First-principles data

RP Sr<sub>4</sub>Ti<sub>3</sub>O<sub>10</sub>, (001) film at 0% biaxial strain, space group Cmce, the ideal Ruddlesden-Popper cell's axes a ≤ b, single domain at 0 K and fixed strain by PBEsol (remark: the same calculation in r2SCAN+rVV10 missed its lab check) => Tr(ε<sub>static</sub>)/3 497, static dielectric constant perpendicular to the film 39.9, ε<sub>s</sub> along a 730, b-axis static dielectric constant 730, static relative permittivity along the c axis 39.9
Hf<sub>0.5</sub>Zr<sub>0.5</sub>O<sub>2</sub> with the monoclinic P21/c structure, Mg acceptors on 3.12% of the cation sublattice, O-site vacancies (1.56%) providing charge compensation, in-plane lattice fixed to the polar phase's (111) plane at +1% biaxial strain, most stable orientation of this phase, one Zr<sub>16</sub>Hf<sub>15</sub>MgO<sub>63</sub> special quasirandom structure by PBEsol (remark: not checked against measurements) => mean static dielectric constant at fixed strain 20.3, out-of-plane static permittivity at fixed strain, long axis about 55° and twofold axis about 55° from the film normal, with the normal inside the obtuse monoclinic angle 21.7, average high-frequency dielectric constant ε<sub>∞</sub> 5.25, lowest principal low-frequency permittivity at constant strain, electronic plus ionic 17.6, intermediate principal component of the static permittivity tensor (clamped) 21.0, highest principal static relative permittivity at constant strain 22.3
tetragonal (P42/nmc) Hf0.5Zr0.5O2 with Zn on 3.12% of the cation sites and compensating vacancies on 1.56% of the O sites, clamped to the polar phase's (001) plane at 0% biaxial strain, in its own lowest orientation, one quasi-random Zr16Hf15ZnO63 cell by r²SCAN (remark: the same calculation in r2SCAN+rVV10 missed its lab check; the tetragonal cell is distorted, and is tetragonal only on average) => mean static dielectric constant at fixed strain 39.9, zero-frequency out-of-plane permittivity, strain-clamped, with in-plane fourfold axis 52.0, lowest principal low-frequency permittivity at constant strain, electronic plus ionic 19.6, intermediate principal component of the static permittivity tensor (clamped) 47.4, highest principal static relative permittivity at constant strain 52.5
HfO<sub>2</sub> with the monoclinic P21/c structure, Er acceptors on 12.5% of the cation sublattice, O-site vacancies (3.12%) providing charge compensation, stress-free, Hf<sub>28</sub>Er<sub>4</sub>O<sub>62</sub> SQS supercell, one configuration by r²SCAN+rVV10 => mean static dielectric constant at fixed strain 17.0, lowest principal low-frequency permittivity at constant strain, electronic plus ionic 14.7, intermediate principal component of the static permittivity tensor (clamped) 17.4, highest principal static relative permittivity at constant strain 18.9
tetragonal ZrO<sub>2</sub> (P42/nmc) containing 12.5 at.% Ce (cation basis) aggregated on adjacent cation sites, Zr<sub>28</sub>Ce<sub>4</sub>O<sub>64</sub> periodic cell, no epitaxial constraint, relaxed lattice by r²SCAN+rVV10 (remark: this method missed its lab check) => mean static dielectric constant at fixed strain 49.4, lowest principal low-frequency permittivity at constant strain, electronic plus ionic 20.0, intermediate principal component of the static permittivity tensor (clamped) 63.4, highest principal static relative permittivity at constant strain 64.7
polar Pca2₁ ZrO<sub>2</sub> containing Sc on 6.25% of cation sites together with compensating O-site vacancies on 1.56% of O sites, (001) growth plane, +1% biaxial strain, disorder represented by a single quasi-random Zr<sub>30</sub>Sc<sub>2</sub>O<sub>63</sub> supercell by LDA (remark: not checked against measurements) => mean static dielectric constant at fixed strain 25.3, out-of-plane static dielectric constant at fixed strain 26.8, average high-frequency dielectric constant ε<sub>∞</sub> 5.44, clamped static relative permittivity along a (long axis) 21.7, b-axis static k value at fixed strain 27.4, static dielectric tensor component ε<sub>33</sub> at fixed strain, with 3 along the polar axis c 26.8
Sc-doped tetragonal (P42/nmc) HfO<sub>2</sub> with Sc on 6.25% of cation sites and compensating vacancies on 1.56% of O sites, stress-free, Hf<sub>30</sub>Sc<sub>2</sub>O<sub>63</sub> SQS supercell, one configuration by HSE06 (remark: the same calculation in r2SCAN+rVV10 missed its lab check; functionals disagree widely) => mean static dielectric constant at fixed strain 87.3, lowest principal low-frequency permittivity at constant strain, electronic plus ionic 18.5, intermediate principal component of the static permittivity tensor (clamped) 99.2, highest principal static relative permittivity at constant strain 144.2
polar Pca2₁ Hf<sub>0.5</sub>Zr<sub>0.5</sub>O<sub>2</sub> containing In on 18.8% of cation sites together with compensating O-site vacancies on 4.69% of O sites, stress-free, Hf<sub>13</sub>Zr<sub>13</sub>In<sub>6</sub>O<sub>61</sub> SQS supercell, one configuration by LDA (remark: the polar phase is strongly distorted; a more distorted form of the stress-free polar phase is lower) => mean static dielectric constant at fixed strain 26.4, clamped static relative permittivity along a (long axis) 22.9, b-axis static k value at fixed strain 26.2, static dielectric tensor component ε<sub>33</sub> at fixed strain, with 3 along the polar axis c 30.0
polar orthorhombic (Pca21) HfO2 with Y on 12.5% of the cation sites, Ti on 6.25% of the cation sites and compensating vacancies on 3.12% of the O sites, stress-free, one quasi-random Hf26Y4Ti2O62 cell by HSE06 (remark: the polar phase is strongly distorted) => mean static dielectric constant at fixed strain 22.9, clamped static relative permittivity along a (long axis) 19.6, b-axis static k value at fixed strain 23.5, static dielectric tensor component ε<sub>33</sub> at fixed strain, with 3 along the polar axis c 25.4
monoclinic (P21/c) HfO<sub>2</sub> where Y occupies 12.5% of the cation sites and F occupies 6.25% of the anion sites, stress-free, Hf<sub>28</sub>Y<sub>4</sub>O<sub>60</sub>F<sub>4</sub> SQS supercell, one configuration by r²SCAN+rVV10 => mean static dielectric constant at fixed strain 16.5, lowest principal low-frequency permittivity at constant strain, electronic plus ionic 14.1, intermediate principal component of the static permittivity tensor (clamped) 17.3, highest principal static relative permittivity at constant strain 18.1
perovskite LaLuO3, (001) film at -2% biaxial strain, space group P21/m, pseudocubic axes a ≤ b, single domain at 0 K and fixed strain by LDA (remark: not checked against measurements) => Tr(ε<sub>static</sub>)/3 29.2, static dielectric constant perpendicular to the film 31.2, ε<sub>s</sub> along a 22.5, b-axis static dielectric constant 33.9, static relative permittivity along the c axis 31.1
monoclinic (P21/c) ZrO2 with Y on 3.12% of the cation sites and Nb on 3.12% of the cation sites, stress-free, one quasi-random Zr30YNbO64 cell by HSE06 => mean static dielectric constant at fixed strain 19.6, lowest principal low-frequency permittivity at constant strain, electronic plus ionic 16.4, intermediate principal component of the static permittivity tensor (clamped) 20.4, highest principal static relative permittivity at constant strain 22.2
a (100) superlattice of rutile TiO2 and SiO2, 7 and 1 cation planes in turn, stress-free, space group P2/m, the ideal rutile cell's axes, single domain at 0 K and fixed strain by r²SCAN+rVV10 with PBEsol's Born charges and ε∞ (remark: this method missed its lab check; undoped rutile TiO2 comes out much too soft) => Tr(ε<sub>static</sub>)/3 122, static k value (out of plane) 78.2, ε<sub>s</sub> along a 78.3, b-axis static dielectric constant 88.5, static relative permittivity along the c axis 199
Ce-alloyed polar Pca2₁ HfO<sub>2</sub> with Ce on 6.25% of cation sites, (111) growth plane, -1% biaxial strain, disorder represented by a single quasi-random Hf<sub>30</sub>Ce<sub>2</sub>O<sub>64</sub> supercell by PBEsol (remark: not checked against measurements) => mean static dielectric constant at fixed strain 23.0, out-of-plane static dielectric constant at fixed strain 23.8, average high-frequency dielectric constant ε<sub>∞</sub> 5.32, clamped static relative permittivity along a (long axis) 20.4, b-axis static k value at fixed strain 25.1, static dielectric tensor component ε<sub>33</sub> at fixed strain, with 3 along the polar axis c 23.4
tellurium-doped tetragonal-phase ZrO<sub>2</sub> (P42/nmc), doping level 12.5% of cation sites, stress-free, Zr<sub>28</sub>Te<sub>4</sub>O<sub>64</sub> SQS supercell, one configuration by PBEsol (remark: the same calculation in r2SCAN+rVV10 missed its lab check; the cell is held, and may deform if free) => mean static dielectric constant at fixed strain 56.1, lowest principal low-frequency permittivity at constant strain, electronic plus ionic 24.0, intermediate principal component of the static permittivity tensor (clamped) 62.5, highest principal static relative permittivity at constant strain 81.8
Ca-doped tetragonal (P42/nmc) Hf<sub>0.5</sub>Zr<sub>0.5</sub>O<sub>2</sub> with Ca on 6.25% of cation sites and compensating vacancies on 3.12% of O sites, stress-free, Hf<sub>15</sub>Zr<sub>15</sub>Ca<sub>2</sub>O<sub>62</sub> SQS supercell, one configuration by r²SCAN (remark: the same calculation in r2SCAN+rVV10 missed its lab check; the tetragonal cell is distorted, and is tetragonal only on average) => mean static dielectric constant at fixed strain 31.7, lowest principal low-frequency permittivity at constant strain, electronic plus ionic 26.4, intermediate principal component of the static permittivity tensor (clamped) 31.2, highest principal static relative permittivity at constant strain 37.5
monoclinic (P21/c) ZrO2 with Al on 12.5% of the cation sites and Mo on 6.25% of the cation sites, stress-free, one quasi-random Zr26Al4Mo2O64 cell by LDA => mean static dielectric constant at fixed strain 23.0, lowest principal low-frequency permittivity at constant strain, electronic plus ionic 16.5, intermediate principal component of the static permittivity tensor (clamped) 20.9, highest principal static relative permittivity at constant strain 31.7
undoped tetragonal HfO<sub>2</sub> (P42/nmc) with charge-uncompensated vacancies on 1.56% of O sites, epitaxially constrained to the polar phase's 0% biaxially strained (111) plane, in its own most stable orientation, Hf<sub>32</sub>O<sub>63</sub> cell by PBEsol (remark: the same calculation in r2SCAN+rVV10 missed its lab check; functionals disagree widely) => mean static dielectric constant at fixed strain 87.5, static permittivity normal to the film at fixed strain, with its fourfold axis at about 55° to the film's normal 99.7, lowest principal low-frequency permittivity at constant strain, electronic plus ionic 18.1, intermediate principal component of the static permittivity tensor (clamped) 100.6, highest principal static relative permittivity at constant strain 143.7
anatase TiO2 with 4 Ce for Ti in 8 formula units, one quasi-random cell, stress-free, space group P21, the ideal anatase cell's axes a ≤ b, single domain at 0 K and fixed strain by LDA (remark: the same calculation in r2SCAN+rVV10 missed its lab check; the anatase cell is probably only metastable; the anatase cell is partly reconstructed; functionals disagree on how polar it is; one mode may be slightly unstable) => Tr(ε<sub>static</sub>)/3 28.6, ε<sub>s</sub> along a 28.7, b-axis static dielectric constant 28.7, static relative permittivity along the c axis 28.5
polar orthorhombic (Pca21) Hf0.5Zr0.5O2 with La on 6.25% of the cation sites, Ga on 6.25% of the cation sites and compensating vacancies on 3.12% of the O sites, stress-free, one quasi-random Hf14Zr14La2Ga2O62 cell by LDA => mean static dielectric constant at fixed strain 23.2, clamped static relative permittivity along a (long axis) 21.2, b-axis static k value at fixed strain 23.3, static dielectric tensor component ε<sub>33</sub> at fixed strain, with 3 along the polar axis c 25.0
HfO<sub>2</sub>, polar orthorhombic phase (Pca21), (001) growth plane, +1% biaxial strain by PBEsol (remark: not checked against measurements) => mean static dielectric constant at fixed strain 23.4, out-of-plane static dielectric constant at fixed strain 23.0, average high-frequency dielectric constant ε<sub>∞</sub> 5.13, clamped static relative permittivity along a (long axis) 20.7, b-axis static k value at fixed strain 26.4, static dielectric tensor component ε<sub>33</sub> at fixed strain, with 3 along the polar axis c 23.0
Al-substituted rutile TiO<sub>2</sub> (8-f.u. supercell, 2 Al_Ti, 1 oxygen vacancy), P1 configuration, lowest in energy of those found, (100) film with biaxial strain η = -1%, ideal rutile setting, single domain at T = 0 K and constant strain by LDA (remark: the same calculation in r2SCAN+rVV10 missed its lab check; undoped rutile TiO2 comes out much too soft) => Tr(ε<sub>static</sub>)/3 41.2, static dielectric constant perpendicular to the film 32.8, ε<sub>s</sub> along a 32.9, b-axis static dielectric constant 31.1, static relative permittivity along the c axis 59.7
cation–anion codoped Pca2₁ ZrO<sub>2</sub> (La on 6.25% of cation sites, H on 3.12% of anion sites), stress-free, Zr<sub>30</sub>La<sub>2</sub>O<sub>62</sub>H<sub>2</sub> SQS supercell, one configuration by HSE06 => mean static dielectric constant at fixed strain 25.1, clamped static relative permittivity along a (long axis) 21.2, b-axis static k value at fixed strain 26.7, static dielectric tensor component ε<sub>33</sub> at fixed strain, with 3 along the polar axis c 27.3
NaCl-type MgO with 4 Ca substituted for Mg per 16 formula units, constant-strain, single-domain values at 0 K for one stress-free quasirandom P1 structure, pseudocubic axes ordered a ≤ b ≤ c by PBEsol (remark: the same calculation in r2SCAN+rVV10 missed its lab check; r2SCAN+rVV10 misses the rise in permittivity seen in real (Be,Mg)O films) => Tr(ε<sub>static</sub>)/3 14.9, ε<sub>s</sub> along a 13.8, b-axis static dielectric constant 14.6, static relative permittivity along the c axis 16.3